First-principles data

According to r²SCAN, ordered Zn0.5Hg0.5Se0.125S0.125Te0.75 [Cm, no. 8] has an energy of mixing ΔE_mix (reference states: Zn2Hg2STe3 and Zn2Hg2SeTe3, both in space group R3m) of -0.246 meV atom⁻¹.